Calculated properties

formula  symmetry  system  lab value  method  remark  formation energy from the elements [eV atom⁻¹]
C54 TiGe2  Fddd  -  -  GGA-PBEsol  doubtful: it includes the strain energy of another functional's geometry  -0.51
ordered BaHf0.5Zr0.5O3  P4/mmm, tetragonal  -  -  GGA-PBEsol  -  -3.39
BaTbCr2O6  P-1, triclinic  -  -  PBE+U  -  -2.84
B1 silicon carbide  -  -  SiC (phase not stated): formation enthalpy -0.338 eV/atom (298 K, marked uncertain)  GGA-PBE  doubtful: it includes the strain energy of another functional's geometry  0.50
CuScS2  Pmn21, orthorhombic  -  -  AM05  doubtful: it includes the strain energy of another functional's geometry  -1.03
Cr2MoN3  Immm  -  -  GGA-PBEsol  doubtful: it includes the strain energy of another functional's geometry  -0.69
CaCuOS  Pmmm  -  -  GGA-PBE  -  -1.19
Fe3Ni2  Immm  -  -  r²SCAN  doubtful: it includes the strain energy of another functional's geometry  -0.03
InAlO3  Pm-3m, cubic  -  -  GGA-PBE  -  -1.84
Y2In3BN6  Cm, monoclinic  -  -  LDA  doubtful: it includes the strain energy of another functional's geometry  -0.87
RuFe2Pd  P4/mmm  -  -  GGA-PBEsol  not the ground state  0.19
Mn3Fe3Cd2  P-6m2  -  -  GGA-PBEsol  -  0.37
TaSiC2  P3m1, trigonal  -  -  PET-OMat-S (machine-learned potential)  -  0.00
Cd3S2Se  Cm, monoclinic  -  -  PBEsol+D3(BJ)  doubtful: it includes the strain energy of another functional's geometry  -0.59
WVSi4  P4/mmm  -  -  GGA-PBE  -  -0.39
ordered GaSe0.5S0.5  -  freestanding sheet  -  GGA-PBE  -  -0.56